Calculated properties

Compound & Symmetry & Method & Density ρ [g/cm3] & Decomposition energy (negative if stable) [meV atom⁻¹] & Cohesive energy [eV atom⁻¹] \\
\hline
Mo3O8F2 & P1 & r2SCAN & 4.46 & 26 & 5.36 \\
SiPF7 & P213 & r²SCAN+rVV10 & 2.45 & 20 & 4.62 \\